Task: estimate the WC result for a neutral vacancy on the Mg sublattice (site 1 of 2) in Mg3ZnO4 (R-3m) (relative to the pure elements, supercell of 32 atoms) (remark: doubtful: it includes the strain energy of another functional's geometry).
Answer: E_f 8.24 eV

Task: estimate the PBEsol result for a neutral vacancy on the Ta sublattice in TaWMo2N4 (P3m1) (calculated in a cell of 32 atoms).
Answer: mean density of states in a window of roughly ±0.4 eV centred on EF 0.338 states/eV per atom

Q: What does PET-OMAD-S (machine-learned potential) give for a neutral Mg vacancy (site 1 of 2) in Mg6SeSTe4 (C2/m) (36-atom cell, from the pure elements)?
A: The E_f is 2.69 eV.

Task: estimate the PBEsol result for a Pd atom occupying a Li lattice site in LiAg3I4 (P-43m) (1 in every 4 substituted) (remark: doubtful).
Answer: M_tot per cell 0.997 μB

Task: estimate the PBEsol result for a neutral W vacancy (next to 6 S) in a sheet of W3S5Te (27-atom cell) (remark: doubtful).
Answer: work function Φ 4.75 eV

Q: What does LDA give for a two-dimensional crystal of tetragonal stannous oxide (thickness of 3 layers)?
A: The CBM depth below vacuum is 4.04 eV.
When SnO (P4/nmm) is measured, the electron affinity is 3.8 eV (printed film about 4 nm thick, UPS).

Task: estimate the PBE+D3(BJ) result for a Mn atom occupying a Li lattice site in LiH2N (P4_2/ncm) (doped with 12.5% manganese).
Answer: cell parameter a 3.595 Å, lattice parameter c 9.062 Å, mean distance between the dopant and its 8 nearest neighbours 2.307 Å and change in cell volume per atom 5.167 %

Q: What does PBEsol give for the (0 1 0) face of Al3AsSb2 (Imm2) (19.0-Å-thick slab)?
A: The calculated band gap is 0.48 eV.

Q: What does rigid-ion Morse (force field) give for Mg4ZnO5 (I4/m)?
A: The modulus of rigidity (Hill average) is 103.2 GPa, the Young's modulus E in the Hill approximation is 258.1 GPa, the elastic stiffness constant C11 is 305.1 GPa, the elastic stiffness constant C12 is 104.2 GPa, the elastic stiffness constant C13 is 108.5 GPa and the elastic stiffness constant C33 is 298.5 GPa.

Q: What does PBEsol give for the (0 1 0) face of zinc germanium nitride (P2_1/c) (12.7-Å-thick slab)?
A: The mean distance to the closest neighbouring atom is 1.868 Å, the distance between the top and bottom atomic planes of the slab is 11.27 Å and the smallest interatomic separation is 1.743 Å.

Q: What does PBEsol give for a neutral vacancy on the Pt sublattice in PtTe (R-3m) (-1% biaxial strain in the (0001) plane, 28-atom supercell)?
A: The mean density of states in a window of roughly ±0.4 eV centred on EF is 0.476 states/eV per atom.

Task: estimate the PBE result for the (1 0 0) face of ferroelectric orthorhombic zirconium oxide (10.5-Å-thick slab).
Answer: CBM depth below vacuum 3.87 eV
Experiment gives ZrO2 (phase not stated) an electron affinity of 2.5 eV.

Q: What does PET-OMat-S (machine-learned potential) give for Cr2MoWN4 (Fmm2)?
A: The bulk modulus K is 334 GPa.

Q: What does PBE give for a neutral B interstitial in YAl2 (Fd-3m) (24-atom cell, Y-rich) (remark: doubtful: it includes the strain energy of another functional's geometry)?
A: The E_f is 1.90 eV.

Q: What does PBEsol give for Ga substituting for Ge in kesterite Ag2ZnGeS4 (I-4) (1 in 4)?
A: The cell parameter a is 5.637 Å, the lattice parameter c is 10.49 Å, the mean distance between the dopant and its 4 nearest neighbours is 2.272 Å and the change in cell volume per atom is -0.097 %.

Q: What does LDA give for a two-dimensional crystal of SnGeSb4Se8 (C2/m) (thickness of 2 layers)?
A: The calculated band gap is 0.21 eV.